Calculated properties

gas-phase ligand exchange Pt(MeCp)(CH3)3 + AlI3 → Pt(MeCp)(CH3)2I + Al(CH3)I2 / ωB97X-D3(BJ) / ΔrS(298 K, 1 bar): 11.1 J/(mol K) / reaction zero-point energy change ΔE_ZPE: -1.6 kJ/mol
gas-phase ligand exchange SiH3N(CH3)2 + Al(N(CH3)2)3 → SiH2(N(CH3)2)2 + AlH(N(CH3)2)2 / ωB97X-D3(BJ) / ΔrS(298 K, 1 bar): 11.1 J/(mol K) / reaction zero-point energy change ΔE_ZPE: -0.5 kJ/mol